{"compound": "Y3ZnGa3", "space_group": "C2/m", "method": "r2SCAN meta-GGA", "formation energy [eV/atom]": -0.71}
{"compound": "Ca₃Ag₄Si₂", "space_group": "C2/m", "method": "r2SCAN meta-GGA", "interband ε2 (3 eV)": 5.6, "interband ε2 (5 eV)": 5.2}
{"compound": "K₂HgSiTe₄", "space_group": "I4̄2m", "method": "r2SCAN meta-GGA", "r2SCAN gap without the coupling [eV]": 0.99}
{"compound": "SrHgZn₂F₈", "space_group": "I4̄", "method": "r2SCAN meta-GGA", "mean Bader charge (Sr) [e]": 1.73, "mean Bader charge (Hg) [e]": 1.40, "mean Bader charge (Zn) [e]": 1.49, "mean Bader charge (F) [e]": -0.76}
{"compound": "C₉H₆IN", "space_group": "P2₁/c", "method": "r2SCAN+rVV10", "electron mass (along b) [m_e]": 2.4, "electron mass (along a) [m_e]": 2.6, "electron mass (normal to the ab plane) [m_e]": 5.3}
{"compound": "Na3CdIn3Cl8", "space_group": "R-3m", "method": "r2SCAN+rVV10 shifted to the HSE06 gap", "onset of direct absorption at 1 per μm [eV]": 3.61, "calculated onset above band gap [eV]": 0.52, "onset of direct absorption at 10 per μm [eV]": 3.67, "direct absorption at 589 nm [per μm]": 0.00, "efficiency of an ideal solar cell 0.5 μm thick by direct absorption [%]": 0.7}
{"compound": "AcAmN₂", "space_group": "R3̄m", "method": "r2SCAN meta-GGA", "formation energy [eV/atom]": -1.21}
{"compound": "Sc₄Ti₂Ga₃N₃", "space_group": "C2/c", "method": "r2SCAN meta-GGA", "formation energy [eV/atom]": -1.35}
{"compound": "Y₃Mg₃RhAu₂", "space_group": "P6̄2m", "method": "r2SCAN meta-GGA", "plasma frequency [eV]": 3.42, "rms Fermi velocity [×10⁵ m/s]": 3.17, "resistivity times mean free path [×10⁻¹⁶ Ω m²]": 15.4, "lowest plasma frequency [eV]": 2.66, "highest plasma frequency [eV]": 4.58, "resistivity times mean free path along best axis [×10⁻¹⁶ Ω m²]": 9.13}
{"compound": "Sc₄SnTe₄", "space_group": "C2/m", "method": "r2SCAN+rVV10", "elastic constant (C11) [GPa]": 78.6, "elastic constant (C12) [GPa]": 34.1, "elastic constant (C13) [GPa]": 25.8, "elastic constant (C22) [GPa]": 87.8, "elastic constant (C23) [GPa]": 21.3, "elastic constant (C33) [GPa]": 103}
{"compound": "LaZr₄Zn₅", "space_group": "P4/mmm", "method": "r2SCAN meta-GGA", "reflectance (450 nm) [%]": 56, "reflectance (550 nm) [%]": 58, "reflectance (633 nm) [%]": 54, "reflectance (650 nm) [%]": 54}
{"compound": "Cs2InBr5", "space_group": "I4mm", "method": "r2SCAN + spin-orbit coupling", "valence spin splitting [meV]": 74, "conduction spin splitting [meV]": 0.00}
{"compound": "Tl₂PbBr₄", "space_group": "Pbam", "method": "r2SCAN+rVV10", "nearest neighbours (Pb–Br) [Å]": 2.99, "nearest neighbours (Tl–Br) [Å]": 3.27}
{"compound": "SrPd₂Al₈", "space_group": "C2/m", "method": "r2SCAN meta-GGA", "resistivity times mean free path along worst axis [×10⁻¹⁶ Ω m²]": 22.5}
{"compound": "Ca₃Sc₂HfAs₆", "space_group": "C2/m", "method": "r2SCAN meta-GGA", "colour CIELAB (L*)": 67, "colour CIELAB (a*)": -3, "colour CIELAB (b*)": 8, "colour CIELAB (C*)": 8}
{"compound": "ZnSn₂O₂(PO₄)₂", "space_group": "Fdd2", "method": "r2SCAN meta-GGA", "electrons per atom (filled shells, Zn 3d)": 9.9, "band centre from the valence band top (filled shells, Zn 3d) [eV]": -4.04, "electrons per atom (filled shells, Sn 5s)": 0.6, "band centre from the valence band top (filled shells, Sn 5s) [eV]": -7.24, "electrons per atom (filled shells, Sn 5p)": 0.9, "band centre from the valence band top (filled shells, Sn 5p) [eV]": -4.73}
{"compound": "Ba₂MgAg₄Ge₃", "space_group": "P4̄m2", "method": "r2SCAN meta-GGA", "interband ε2 (0.5 eV)": 61, "interband ε2 (0.75 eV)": 40, "interband ε2 (1 eV)": 25, "interband ε2 (1.25 eV)": 18, "interband ε2 (1.5 eV)": 19, "interband ε2 (2 eV)": 12}
{"compound": "La₂Pd₃Al₄Si", "space_group": "P4̄m2", "method": "r2SCAN meta-GGA", "unscreened plasma energy of free electrons [eV]": 3.96, "least unscreened plasma energy over polarisations [eV]": 2.17, "lowest plasmon [eV]": 13.32, "plasmonic quality −ε1/ε2 at 633 nm": 0.16, "sunlight absorbed by an opaque piece [%]": 39, "daylight through a 10 nm film [%]": 26}
{"compound": "InSCl", "space_group": "P2₁/c", "method": "HSE06 hybrid DFT", "calculated band gap [eV]": 3.44}
{"compound": "Zr4AgAuC2", "space_group": "Amm2", "method": "r2SCAN meta-GGA", "unscreened plasma energy of free electrons [eV]": 3.10, "least unscreened plasma energy over polarisations [eV]": 2.67, "lowest plasmon [eV]": 15.34, "sunlight absorbed by an opaque piece [%]": 48, "daylight through a 10 nm film [%]": 31, "width of hyperbolic range [eV]": 0.00}
{"compound": "Ca₂SnTe₃", "space_group": "Immm", "method": "r2SCAN+rVV10", "gap slope with pressure [meV/GPa]": -31.8, "calculated gap slope with log volume [eV]": 1.37, "calculated least direct gap slope with log volume [eV]": 0.79, "hydrostatic bulk modulus [GPa]": 43.1}
{"compound": "La₈GeBi₃Te₄", "space_group": "R3̄m", "method": "r2SCAN+rVV10", "states at the Fermi level per eV per atom of its element (La 5d)": 0.64, "states at the Fermi level per eV per atom of its element (La 4f)": 0.11, "states at the Fermi level per eV per atom of its element (Ge 4s)": 0.002, "states at the Fermi level per eV per atom of its element (Ge 4p)": 0.11, "states at the Fermi level per eV per atom of its element (Bi 6s)": 0.002, "states at the Fermi level per eV per atom of its element (Bi 6p)": 0.094}
{"compound": "Sc₂CuSb", "space_group": "Amm2", "method": "r2SCAN meta-GGA", "nearest neighbours (Cu–Sb) [Å]": 2.64, "nearest neighbours (Sc–Cu) [Å]": 2.72}
{"compound": "Rb₂CaZn₃F₁₂", "space_group": "R3̄m", "method": "r2SCAN meta-GGA", "mean spins with what they induce (Zn) [μB]": 0.51}
{"compound": "ordered Rb₀.₅K₁.₅PtAs", "space_group": "Pm", "method": "r2SCAN+rVV10", "electrons per atom (filled shells, As 4s)": 1.7, "band centre from the Fermi level (filled shells, As 4s) [eV]": -10.51, "electrons per atom (filled shells, As 4p)": 4.2, "band centre from the Fermi level (filled shells, As 4p) [eV]": -2.26}
{"compound": "Cs5RbZnCoO5", "space_group": "Cm", "method": "r2SCAN+U+rVV10", "effective density of valence states at 300 K [per cm³]": 1.1e+21, "distance to the next valence band of its spin [eV]": 0.42, "distance to the valence top of the other spin [eV]": 0.21}
{"compound": "AgZnPO4", "space_group": "P21/c", "method": "r2SCAN meta-GGA", "electrons per atom (filled shells, O 2p)": 5.1, "band centre from the valence band top (filled shells, O 2p) [eV]": -3.92}
{"compound": "RhNbO4", "space_group": "P2/c", "method": "r2SCAN shifted to the HSE06 gap", "calculated onset above band gap [eV]": 0.52, "onset of direct absorption at 10 per μm [eV]": 2.72, "direct absorption at 589 nm [per μm]": 0.00, "efficiency of an ideal solar cell 0.5 μm thick by direct absorption [%]": 10.2}
{"compound": "Ta₃CoAl₂C", "space_group": "Fd3̄m", "method": "r2SCAN meta-GGA", "permittivity at 633 nm (ε1)": 2.4, "permittivity at 633 nm (ε2)": 25}
{"compound": "Sr₃Ni₆As₄P₂", "space_group": "Immm", "method": "r2SCAN meta-GGA", "mean Bader charge (Sr) [e]": 1.40, "mean Bader charge (Ni) [e]": 0.00, "mean Bader charge (As) [e]": -0.74, "mean Bader charge (P) [e]": -0.62}
{"compound": "C₁₈H₂₀CuN₆O₁₀", "space_group": "P1̄", "method": "r2SCAN+rVV10", "magnetic moment [μB/atom]": 0.02}
{"compound": "Sc₂SbN", "space_group": "P4/nmm", "method": "r2SCAN meta-GGA", "plasma frequency [eV]": 1.60, "rms Fermi velocity [×10⁵ m/s]": 4.44, "resistivity times mean free path [×10⁻¹⁶ Ω m²]": 89.7, "lowest plasma frequency [eV]": 1.53, "highest plasma frequency [eV]": 1.64, "resistivity times mean free path along best axis [×10⁻¹⁶ Ω m²]": 83.6}